Computed values

a Ga dangling bond (backed by three N) with Si in place of the Ga near the interface of Si3N4 on the polar faces of Al0.25Ga0.75N, 0.6 Å into the Al0.25Ga0.75N from interface 1, the metal face, (0001), of Al0.25Ga0.75N against Si3N4 | HISS (remark: one site in one model; the defect moves or rebonds away from this site; the same calculation in HSE06 missed its lab check) | ε(+2/+1) − E$_{VBM}$, Al$_{0.25}$Ga$_{0.75}$N: 2.81 eV
Si on Ga's site with added H near the interface of Al2O3 on Al0.25Ga0.75N(0001), interface 1 (Al$_{2}$O$_{3}$ on Ga-polar Al$_{0.25}$Ga$_{0.75}$N(0001)), 3.4 Å into the Al$_{0.25}$Ga$_{0.75}$N | HSE06 (remark: one site in one model; a metastable level; the passivant doesn't stay bonded at the defect; this method missed its lab check) | ε(+2/+1) − E$_{VBM}$, Al$_{0.25}$Ga$_{0.75}$N: 3.01 eV | ε(+1/0) − E$_{VBM}$, Al$_{0.25}$Ga$_{0.75}$N: 2.25 eV
a Ga vacancy near the interface of SiO2 on the polar faces of Al0.25Ga0.75N, 3.9 Å into the Al0.25Ga0.75N from interface 2, the N face, (000-1), of Al0.25Ga0.75N against SiO2, at a site bonded to 4 N | r2SCAN (remark: one site in one model; the same calculation in HSE06 missed its lab check) | ε(0/-1) − E$_{VBM}$, Al$_{0.25}$Ga$_{0.75}$N: 1.02 eV